First-principles data

Q: What does DFT-LDA give for a nanosheet of vanadium disulfide (uniaxial ε = +0.75% along the shortest lattice translation)?
A: The net magnetic moment is 0.05 μB per atom.

Q: What does GGA-PBEsol give for L11 CuNi (R-3m)?
A: The net magnetic moment is 0.04 μB per atom.

Q: What does GGA-PBE give for CoNiCu (I4mm, No. 107)?
A: The net magnetic moment is 0.72 μB per atom.

Task: estimate the PBE+U result for TiVO4 (Pmn21, No. 31) (strained +6.75% in shear between [001] and [100]).
Answer: net magnetic moment 0.17 μB per atom

Q: What does r²SCAN give for LiNiVF6 (P42nm, No. 102)?
A: The net magnetic moment is 0.00 μB per atom.

Task: estimate the GGA-PBEsol result for NbVO4 (I-4m2, No. 119) (under 5 GPa).
Answer: net magnetic moment 0.30 μB per atom

Q: What does GGA-PBE give for LaCr9Si4 (I4/mcm, No. 140)?
A: The net magnetic moment is 0.00 μB per atom.

Q: What does GGA-PBE give for spinel cobalt(II,III) oxide (remark: not the ground state)?
A: The net magnetic moment is 0.43 μB per atom.

Task: estimate the PBE+U result for GdCr10Ga3C (Fmm2, No. 42).
Answer: net magnetic moment 0.47 μB per atom

Q: What does PBE+U give for CaLa2VO6 (R-3, No. 148)?
A: The net magnetic moment is 0.10 μB per atom.

Task: estimate the BLYP result for cubic perovskite potassium manganese fluoride (Pm-3m, No. 221) ((001)-plane biaxial strain: +2%).
Answer: net magnetic moment 0.00 μB per atom

Task: estimate the PBE+U result for Eu2Cu6Si5 (I4/mmm).
Answer: net magnetic moment 0.00 μB per atom

Task: estimate the GGA-PBE result for europium telluride (Fm-3m, No. 225) (ε = +2% along [111], all other strain components zero).
Answer: net magnetic moment 3.49 μB per atom

Task: estimate the DFT-LDA result for MnFePdNi5 (P4/mmm, No. 123) ((001)-plane biaxial strain: -1.5%).
Answer: net magnetic moment 1.13 μB per atom

Task: estimate the r²SCAN result for YGdO3 (P3m1, No. 156).
Answer: net magnetic moment 1.40 μB per atom

Task: estimate the GGA-PBEsol result for AuNi2 (I4/mmm, No. 139) (FM ordering).
Answer: net magnetic moment 0.32 μB per atom